Computed values

rigid-ion Morse (force field) gives rhombohedral Sr$_{3}$NiO$_{4}$ [R$\bar{3}$c, No. 167] a lowest optical phonon at the zone centre (negative if imaginary) of -36.10 cm⁻¹.
rVV10 gives C4H4AlI3N2 [P-1] a lowest optical phonon at the zone centre (negative if imaginary) of 21.13 cm⁻¹.
DFT (PBEsol) predicts that ScPt3Ge [P4mm] has a lowest optical phonon at the zone centre (negative if imaginary) of 96.99 cm⁻¹.
GFN1-xTB (tight binding) gives orthorhombic Ti$_{3}$TaC$_{3}$ [Cmcm, No. 63] a lowest optical phonon at the zone centre (negative if imaginary) of 129.6 cm⁻¹.
PET-MAD-S 1.6 (machine-learned potential) gives rhombohedral Al$_{3}$B$_{2}$P$_{3}$As$_{2}$ [R3m, No. 160] a lowest optical phonon at the zone centre (negative if imaginary) of 70.33 cm⁻¹.
SevenNet-l3i5 (machine-learned potential) predicts that hexagonal CaZnPH [P6$_{3}$mc, No. 186] has a lowest optical phonon at the zone centre (negative if imaginary) of 76.32 cm⁻¹.
DFT (PBEsol) gives monoclinic Ag$_{2}$AuSn$_{4}$ [C2/m, No. 12] a lowest optical phonon at the zone centre (negative if imaginary) of 36.74 cm⁻¹.
DFT-LDA predicts that orthorhombic MnFe$_{3}$B$_{4}$ [Pmm2, No. 25] has a lowest optical phonon at the zone centre (negative if imaginary) of 174.6 cm⁻¹.